{"compound": "wurtzite AlN", "space_group": "P6₃mc", "system": "Ge–O complex (Ge(Al)–O(N)), charge 0, atom: Al with 1 O at 1.81 Å and 3 N at 1.89 to 1.90 Å, 1.8 Å from the defect", "method": "r2SCAN", "Bader charge of Al (ground state) [e]": 2.42, "change in the Bader charge of Al (from the perfect crystal) [e]": 0.01}
{"compound": "Al₂O₃ (amorphous, 7.2 surface F per nm²)", "system": "surface Al atom (bonded to F and 4 O; 2.0 Å below the surface's top heavy atom)", "method": "r²SCAN on r²SCAN+rVV10 geometries", "remark": "one small patch, and a learned potential made the glass; the surface is metastable, as it has a lower form", "Bader charge of Al (ground state) [e]": 2.51, "Bader charge of Al (with the core hole, counting its charge) [e]": 2.98}